Relaxed structures from a DFT study of these cases:
- solid Gd(C9H15O2)3(phen) (C9H15O2 has SMILES CC(C)C(=O)C=C([O-])C(C)C); molecular crystal, hypothetical packing copied from the Dy analogue
- gaseous Gd(C9H15O2)3(phen) (C9H15O2 has SMILES CC(C)C(=O)C=C([O-])C(C)C); hypothetical packing copied from the Dy analogue

They can include metastable forms, forms that only their symmetry keeps from distorting, and reference structures, such as a clean host or a free molecule. Many lattices were held, and may come from another functional.

The crystal (GdC39H53N2O6), relaxed in rev-vdW-DF2 with the lattice free:
{"group": "P2_1/c", "cell": {"a": 12.606, "b": 24.04, "c": 16.044, "beta": 128.04}, "sites": [["C", "4e", 0.0314, 0.0783, 0.6376], ["C", "4e", 0.0331, 0.0624, 0.1864], ["C", "4e", 0.0382, 0.5064, 0.3534], ["C", "4e", 0.0417, 0.2113, 0.3298], ["C", "4e", 0.0587, 0.2439, 0.6139], ["C", "4e", 0.0603, 0.7245, 0.4542], ["C", "4e", 0.0636, 0.6856, 0.5223], ["C", "4e", 0.0887, 0.7314, 0.2151], ["C", "4e", 0.1072, 0.5718, 0.9449], ["C", "4e", 0.1169, 0.0707, 0.1473], ["C", "4e", 0.1241, 0.0636, 0.3077], ["C", "4e", 0.1314, 0.0555, 0.6223], ["C", "4e", 0.1492, 0.2452, 0.3557], ["C", "4e", 0.1545, 0.2063, 0.0445], ["C", "4e", 0.1556, 0.6525, 0.1504], ["C", "4e", 0.167, 0.246, 0.1143], ["C", "4e", 0.1747, 0.7298, 0.4556], ["C", "4e", 0.1788, 0.5039, 0.4329], ["C", "4e", 0.1826, 0.6523, 0.5929], ["C", "4e", 0.1986, 0.6893, 0.2448], ["C", "4e", 0.2104, 0.594, 0.9449], ["C", "4e", 0.2135, 0.1034, 0.6248], ["C", "4e", 0.2237, 0.0126, 0.7087], ["C", "4e", 0.2507, 0.046, 0.9801], ["C", "4e", 0.2836, 0.2185, 0.3963], ["C", "4e", 0.2843, 0.696, 0.5183], ["C", "4e", 0.2913, 0.6564, 0.5882], ["C", "4e", 0.292, 0.585, 0.7234], ["C", "4e", 0.3326, 0.7181, 0.2912], ["C", "4e", 0.3488, 0.1886, 0.5025], ["C", "4e", 0.355, 0.5894, 0.0463], ["C", "4e", 0.3796, 0.2382, 0.9062], ["C", "4e", 0.4028, 0.0441, 0.0672], ["C", "4e", 0.4029, 0.585, 0.7224], ["C", "4e", 0.403, 0.6211, 0.6553], ["C", "4e", 0.4161, 0.6476, 0.0846], ["C", "4e", 0.4394, 0.5534, 0.0283], ["C", "4e", 0.4398, 0.0737, 0.1665], ["C", "4e", 0.4735, 0.0721, 0.0272], ["Gd", "4e", 0.0057, 0.6314, 0.6886], ["H", "4e", 0.0432, 0.5958, 0.3463], ["H", "4e", 0.0544, 0.0693, 0.0603], ["H", "4e", 0.0583, 0.1665, 0.3403], ["H", "4e", 0.0638, 0.6284, 0.1193], ["H", "4e", 0.0644, 0.2124, 0.6658], ["H", "4e", 0.0653, 0.0613, 0.3375], ["H", "4e", 0.0741, 0.0353, 0.5439], ["H", "4e", 0.1362, 0.6778, 0.085], ["H", "4e", 0.1367, 0.5512, 0.017], ["H", "4e", 0.1481, 0.1343, 0.5624], ["H", "4e", 0.1663, 0.5234, 0.2047], ["H", "4e", 0.1698, 0.111, 0.1744], ["H", "4e", 0.1716, 0.739, 0.9044], ["H", "4e", 0.1855, 0.1017, 0.3385], ["H", "4e", 0.1923, 0.0274, 0.3397], ["H", "4e", 0.1928, 0.0374, 0.1791], ["H", "4e", 0.2116, 0.662, 0.3063], ["H", "4e", 0.2346, 0.543, 0.4622], ["H", "4e", 0.2363, 0.6227, 0.1741], ["H", "4e", 0.2378, 0.1974, 0.0423], ["H", "4e", 0.2611, 0.1868, 0.3372], ["H", "4e", 0.2613, 0.231, 0.6667], ["H", "4e", 0.2702, 0.1248, 0.7019], ["H", "4e", 0.2761, 0.0318, 0.7873], ["H", "4e", 0.2821, 0.1567, 0.4969], ["H", "4e", 0.2853, 0.0876, 0.6128], ["H", "4e", 0.2889, 0.5578, 0.7764], ["H", "4e", 0.2995, 0.5028, 0.2007], ["H", "4e", 0.3245, 0.7442, 0.2308], ["H", "4e", 0.3314, 0.2137, 0.8332], ["H", "4e", 0.3521, 0.5691, 0.1065], ["H", "4e", 0.3626, 0.6728, 0.1057], ["H", "4e", 0.3635, 0.7457, 0.3574], ["H", "4e", 0.3697, 0.699, 0.517], ["H", "4e", 0.3732, 0.2187, 0.5641], ["H", "4e", 0.397, 0.5112, 0.0017], ["H", "4e", 0.3983, 0.1162, 0.1465], ["H", "4e", 0.3993, 0.0517, 0.2018], ["H", "4e", 0.4087, 0.6692, 0.0207], ["H", "4e", 0.4111, 0.2085, 0.9699], ["H", "4e", 0.4122, 0.6869, 0.3192], ["H", "4e", 0.4162, 0.5715, 0.411], ["H", "4e", 0.4346, 0.0002, 0.0862], ["H", "4e", 0.4394, 0.1156, 0.0052], ["H", "4e", 0.4431, 0.5723, 0.9675], ["H", "4e", 0.4437, 0.1684, 0.5296], ["H", "4e", 0.4499, 0.0507, 0.9568], ["H", "4e", 0.4501, 0.5766, 0.2737], ["H", "4e", 0.4564, 0.0497, 0.3981], ["H", "4e", 0.4695, 0.2412, 0.4245], ["H", "4e", 0.4769, 0.145, 0.3455], ["H", "4e", 0.4872, 0.5569, 0.7748], ["H", "4e", 0.4882, 0.6227, 0.6533], ["N", "4e", 0.0421, 0.1776, 0.9767], ["N", "4e", 0.1853, 0.6177, 0.6609], ["O", "4e", 0.0385, 0.5362, 0.6883], ["O", "4e", 0.0814, 0.1034, 0.7247], ["O", "4e", 0.1226, 0.7175, 0.7358], ["O", "4e", 0.1429, 0.2018, 0.8472], ["O", "4e", 0.1925, 0.6188, 0.8665], ["O", "4e", 0.1979, 0.0945, 0.9552]]}

A free molecule (39 C, 1 Gd, 53 H, 2 N and 6 O atoms), relaxed in rev-vdW-DF2:
101
pbc="F F F"
H -2 -5.797 -3.166
H -4.072 -4.453 -3.345
H 0.347 -6.049 -2.282
H -5.348 -2.355 -2.777
H 2.241 -5.069 -0.954
H -5.376 -0.124 -1.622
H -0.62 -0.381 4.805
H -0.218 4.79 0.779
H 3.09 -0.709 -3.669
H 1.948 -2.788 0.074
H -3.304 0.638 -0.41
H -3.91 -1.19 3.776
H -4.946 0.254 3.949
H -4.265 -0.174 2.354
H -2.188 2.799 3.487
H -3.936 2.591 3.792
H -3.243 2.201 2.189
H 0.882 -3.727 3.898
H 2.591 -3.59 4.397
H 2.126 -3.289 2.699
H 2.806 0.171 4.127
H 3.23 -0.933 2.797
H 3.731 -1.317 4.473
H 3.448 3.609 1.225
H 3.215 2.214 2.306
H 3.708 3.796 2.982
H 1.156 2.171 3.923
H 0.08 3.589 3.982
H 1.752 3.723 4.589
H -0.405 4.474 -2.703
H -2.081 4.781 -3.239
H -1.49 3.103 -3.047
H -4.038 4.372 -1.628
H -3.74 3.618 -0.039
H -3.515 2.67 -1.536
H 0.257 -2.685 -4.458
H -0.615 -1.904 -5.807
H -1.19 -1.691 -4.13
H 0.425 1.637 -4.955
H -1.077 0.865 -4.389
H -0.539 0.642 -6.081
H 4.443 -2.675 -0.905
H 4.255 -1.622 0.529
H 5.848 -1.788 -0.26
H 4.73 1.644 -1.36
H 6.026 0.731 -0.539
H 4.436 0.95 0.254
H -2.612 0.694 4.8
H 1.287 -1.558 5.102
H 1.483 4.76 2.29
H -1.83 5.119 -0.746
H 1.474 -0.628 -5.245
H 4.912 -0.667 -2.322
O -1.68 0.176 1.703
O 0.745 -1.214 1.889
O 0.928 1.708 1.251
O -1.103 1.924 -0.661
O 0.108 -0.149 -2.307
O 2.226 -0.258 -0.49
C -2.068 -4.815 -2.69
C -3.211 -4.074 -2.789
C 0.261 -5.064 -1.816
C -4.474 -1.99 -2.231
C 1.304 -4.526 -1.088
C -4.492 -0.762 -1.598
C -0.558 -0.418 3.716
C -0.175 3.713 0.611
C 2.394 -0.541 -2.846
C -0.937 -4.33 -1.96
C -3.311 -2.788 -2.168
C 1.15 -3.251 -0.512
C -3.339 -0.329 -0.916
C -0.997 -3.053 -1.341
C -2.201 -2.267 -1.45
C -1.623 0.136 2.978
C 0.549 -1.075 3.144
C 0.751 2.966 1.366
C -1.031 3.167 -0.363
C 1.027 -0.389 -3.159
C 2.923 -0.434 -1.545
N 0.039 -2.534 -0.638
N -2.227 -1.052 -0.851
C -4.061 -0.153 3.436
C -3.062 2.165 3.274
C 1.814 -3.16 3.747
C 2.926 -0.889 3.855
C 3.085 3.304 2.219
C 1.119 3.266 3.812
C -1.446 4.12 -2.628
C -3.393 3.666 -1.083
C -0.291 -1.778 -4.762
C -0.198 0.733 -5.038
C 4.764 -1.727 -0.442
C 4.939 0.78 -0.71
C -2.826 0.715 3.717
C 1.618 -1.67 4.055
C 1.609 3.67 2.412
C -1.926 4.104 -1.169
C 0.577 -0.52 -4.612
C 4.432 -0.526 -1.338
Gd -0.03 -0.019 0.049

A free molecule (39 C, 1 Gd, 53 H, 2 N and 6 O atoms), relaxed in rev-vdW-DF2:
101
pbc="F F F"
H -4.45 4.477 -2.82
H -4.272 5.408 -0.532
H -3.872 2.66 -4.468
H -3.379 5.225 1.817
H -2.679 0.496 -4.924
H -2.005 3.937 3.48
H -2.334 -3.914 1.663
H 3.549 -1.175 3.087
H 2.199 1.925 -3.87
H -1.359 -0.575 -3.066
H -0.862 1.821 2.728
H -4.181 -1.355 3.404
H -3.554 -1.267 5.074
H -2.981 -0.11 3.838
H -0.077 -2.522 4.275
H -1.152 -1.959 5.587
H -0.542 -0.808 4.36
H -2.59 -2.92 -2.739
H -3.966 -3.377 -1.702
H -3.203 -4.597 -2.759
H 0.008 -4.905 -0.793
H -0.202 -3.783 -2.157
H -0.857 -5.447 -2.259
H 4.09 -3.053 -0.231
H 2.471 -3.741 -0.506
H 3.765 -4.753 0.205
H 0.935 -4.271 1.547
H 1.581 -4.025 3.189
H 2.254 -5.316 2.158
H 3.931 2.493 2.034
H 3.589 3.382 3.544
H 2.294 3.119 2.337
H 2.183 2.296 5.386
H 1.471 0.679 5.133
H 0.854 2.081 4.218
H -0.446 4.241 -2.933
H 0.355 5.683 -2.25
H -0.308 4.431 -1.163
H 2.622 5.466 -1.087
H 3.44 3.881 -1.002
H 1.987 4.18 -0.017
H 0.244 -0.835 -5.195
H 0.472 -2.166 -4.022
H 1.372 -2.165 -5.564
H 4.018 -1.19 -3.056
H 3.583 -2.366 -4.327
H 2.724 -2.378 -2.757
H -2.465 -3.143 3.786
H -2.457 -4.885 -0.374
H 3.763 -3.278 2.251
H 3.679 0.894 3.952
H 2.058 4.037 -3.091
H 2.603 -0.091 -4.815
O -1.314 -0.755 1.86
O -1.311 -1.835 -0.723
O 1.342 -1.745 0.669
O 1.232 0.82 1.776
O 0.79 2.001 -0.859
O 1.013 -0.544 -1.985
C -3.864 3.963 -2.054
C -3.766 4.476 -0.793
C -3.289 2.16 -3.69
C -2.875 4.296 1.536
C -2.633 0.972 -3.943
C -2.119 3.59 2.452
C -1.95 -2.971 1.27
C 2.729 -0.919 2.414
C 1.715 1.494 -2.993
C -3.208 2.739 -2.404
C -3.001 3.809 0.217
C -1.89 0.368 -2.911
C -1.48 2.405 2.042
C -2.433 2.055 -1.43
C -2.324 2.601 -0.099
C -1.765 -1.908 2.175
C -1.738 -2.878 -0.12
C 2.27 -1.915 1.528
C 2.196 0.38 2.493
C 1.326 2.368 -1.957
C 1.577 0.093 -2.938
N -1.787 0.894 -1.695
N -1.572 1.929 0.806
C -3.285 -1.154 4.012
C -0.902 -1.835 4.521
C -3.006 -3.726 -2.115
C -0.687 -4.591 -1.587
C 3.333 -3.74 0.178
C 1.853 -4.29 2.156
C 3.176 2.667 2.816
C 1.762 1.614 4.631
C 0.208 4.599 -2.121
C 2.459 4.381 -0.991
C 0.984 -1.525 -4.757
C 3.18 -1.731 -3.522
C -2.133 -2.1 3.643
C -2.017 -4.091 -1.002
C 2.887 -3.309 1.58
C 2.781 1.358 3.51
C 1.558 3.867 -2.122
C 2.128 -0.76 -4.076
Gd -0.057 -0.021 0.024
